Simulation summary

Task: estimate the PET-OMAD-S (machine-learned potential) result for YZrF6 (Fm-3m) (+1% uniaxial strain along [110]).
Answer: minimum optical phonon frequency ω_min at the Γ point (imaginary modes negative) 34.04 cm-1